DFT results

Task: estimate the PBE0 result for chalcopyrite As₂SiZn.
Answer: theoretical least direct gap 2.42 eV
In experiments on it, the smallest direct gap is 2.13 eV (300 K, A transition, electroreflectance).